MgZnO2 (Pmc21), Fe on Mg's site, an ordered alloy
functional: HSE06
remark: this method missed its lab check
most positive stable charge: 1 e
lowest thermodynamically stable charge state: 0.00 e

Aurivillius-phase strontium bismuth tantalum oxide (Cmc2_1, orthorhombic), substitutional iron on the tantalum site
functional: r2SCAN with HSE06 band edges
remark: a further charge may be stable; this method missed its lab check
most positive stable charge: 0.00 e
lowest thermodynamically stable charge state: -3 e

Al2SbAs (P-4m2, tetragonal), substitutional vanadium on the aluminum site, ordered alloy
functional: HSE06
remark: this method missed its lab check
most positive stable charge: 0.00 e
lowest thermodynamically stable charge state: -1 e

orthorhombic diantimony triselenide, substitutional tin on the antimony site, 4c Wyckoff site, 5 Se neighbors, mean distance 2.84 Å
functional: HSE06
remark: not checked against measurements
most positive stable charge: 1 e
lowest thermodynamically stable charge state: -1 e

BiSbTe3 (P2/m, monoclinic), substitutional tantalum on the antimony site, ordered alloy
functional: HSE06
remark: a further charge may be stable; this method missed its lab check
most positive stable charge: 2 e
lowest thermodynamically stable charge state: 0.00 e

MgZn7Se8 (F-43m), Bi on Zn's site, an ordered alloy, on the 4b site with 4 Se neighbours at a mean 2.47 Å
functional: r2SCAN with HSE06 band edges
remark: a further charge may be stable
most positive stable charge: 1 e
lowest thermodynamically stable charge state: 0.00 e

red copper oxide (Pn-3m, cubic), substitutional vanadium on the copper site
functional: HSE06
remark: this method missed its lab check
most positive stable charge: 1 e
lowest thermodynamically stable charge state: 0.00 e

Ga7AlAs8 (F-43m, cubic), substitutional manganese on the aluminum site, ordered alloy
functional: HSE06
remark: a further charge may be stable; this method missed its lab check
most positive stable charge: 0.00 e
lowest thermodynamically stable charge state: -1 e

cadmium(II) telluride, substitutional lead on the cadmium site
functional: r2SCAN+rVV10 with HSE06 band edges
remark: a further charge may be stable; a charge may not be stable
most positive stable charge: 2 e

Al4Sb3As (P-43m), Cd on Al's site, an ordered alloy
functional: r2SCAN+rVV10 with HSE06 band edges
remark: a further charge may be stable; this method missed its lab check
most positive stable charge: 0.00 e
lowest thermodynamically stable charge state: -1 e

Y3Al5O12 garnet, substitutional bismuth on the yttrium site
functional: DD-RSH-CAM
remark: a further charge may be stable
most positive stable charge: 2 e
lowest thermodynamically stable charge state: 0.00 e

alpha-aluminium trifluoride, substitutional niobium on the aluminum site
functional: DD-RSH-CAM
most positive stable charge: 2 e
lowest thermodynamically stable charge state: -2 e

silicon carbodiimide nitride (Aea2, orthorhombic), substitutional molybdenum on the silicon site
functional: r2SCAN with HSE06 band edges
most positive stable charge: 2 e

tetragonal barium metatitanate, substitutional carbon on the oxygen site, 2c Wyckoff site, 2 Ti neighbors, mean distance 1.99 Å
functional: r2SCAN with HSE06 band edges
remark: the perfect host is probably unstable at 0 K
most positive stable charge: 6 e

tetragonal perovskite lead(II) titanate, substitutional rhodium on the titanium site
functional: HSE06
most positive stable charge: 1 e

lead zirconate titanate 50/50 (R3m, rhombohedral), cobalt interstitial
functional: HSE06
remark: a lower state may be missing; a further charge may be stable; this method missed its lab check
most positive stable charge: 5 e

Mg3CdTe4 (P-43m, cubic), substitutional tin on the tellurium site, ordered alloy
functional: DD-RSH-CAM
remark: a further charge may be stable
most positive stable charge: 4 e
lowest thermodynamically stable charge state: -2 e

GaAl7N8 (Cm), Mn on Ga's site, an ordered alloy
functional: DD-RSH-CAM
remark: a charge may not be stable; this method missed its lab check
most positive stable charge: 3 e